Computed values

Compound & Symmetry & System & Method & Remark & Electron affinity [eV] \\
\hline
CuGeO3 & - & neutral O vacancy (site 2 of 3) in a sheet, 30-atom cell & r2SCAN & not the ground state; doubtful & 5.97 \\
AgZn2GaS4 & - & (100) film, about 11 Å thick ({110} on the underlying tetragonal axes), with Se for the outermost S & HISS+SOC & - & 4.11 \\
Cd$_2$Cs$_2$OSe$_2$ & C2/m & (010) surface plane, d$_{slab}$ = 4.3 Å & HISS+SOC & - & 1.08 \\
NaAsS$_2$ & C2/c & (001) surface plane, d$_{slab}$ = 11.0 Å & vdW-DF2 & - & 4.24 \\
cotunnite-type MnF2 & Pnma & (001) surface, 3.4 Å film & HSE06 & not the ground state & 2.72 \\
LiYbO2 & - & (001) film, about 7 Å thick, with Er for the outermost Yb & PBEsol & 4f levels left out & 3.18 \\
TlRuF$_6$ & R-3m & (11-20) surface plane, d$_{slab}$ = 15.5 Å & SCAN+rVV10 & - & 6.72 \\
Pt$_3$TeS$_4$Se & R3 & sheet, 1L nanosheet & rVV10 & doubtful & 4.20 \\
GeI$_2$ (germanium(II) iodide) & R-3m & sheet, thickness of 3 layers & HSE06 & - & 3.54 \\
Hg$_3$Cd$_2$S$_2$Te$_3$ & R3m & (11-20) surface plane, d$_{slab}$ = 6.6 Å & SCAN+rVV10 & - & 4.29 \\
Cs3Ag2Cl3Br2 & I4/mmm & (100) surface, 7.7 Å film & LDA & - & 2.93 \\
Mg3N2 & P63/mmc & (10-10) surface, 12.0 Å film & PBEsol & - & 3.12 \\
HgCu$_2$SiS$_3$Se & Cm & (010) surface plane, d$_{slab}$ = 15.5 Å & r2SCAN+D3(BJ) & - & 4.69 \\
N$_2$S$_3$Cl$_2$ (chlorothiodithiazyl chloride) & P2$_1$ & sheet, 1L nanosheet & r2SCAN+D3(BJ) & doubtful & 4.59 \\
NaZr2AsTe2 & R-3m & (11-20) surface, 4.0 Å film & HISS+SOC & doubtful: this k-mesh is coarse for a metal & 3.97 \\
Pb2Cd2S3Te & Cm & (010) surface, 10.2 Å film & PBEsol & - & 3.91 \\
LiC2HO2 & P-1 & (010) surface, 14.1 Å film & vdW-DF-C09 & - & 3.27 \\
ReTe$_2$ (rhenium ditelluride) & P-1 & sheet, 1L nanosheet & r2SCAN+D3(BJ) & - & 3.72 \\
BaHOBr & Pnma & (010) surface plane, d$_{slab}$ = 8.6 Å & HSEsol+SOC & - & 1.66 \\
BaMoO4 & P21/m & (100) surface, 13.8 Å film & HISS+SOC & - & 1.35 \\
Al$_2$In$_3$N$_2$P$_3$ & Imm2 & (100) surface plane, d$_{slab}$ = 5.6 Å & HSE12s & - & 4.26 \\
Rb2VCl3F & Immm & (100) surface, 4.2 Å film & r2SCAN & not the ground state & 1.49 \\
KHSe$_3$ & P-1 & (100) surface plane, d$_{slab}$ = 12.6 Å & BEEF-vdW & - & 3.90 \\
Cr$_2$CaSrO$_8$ & I-4m2 & (100) surface plane, d$_{slab}$ = 7.4 Å & PBEsol+U & - & 4.24 \\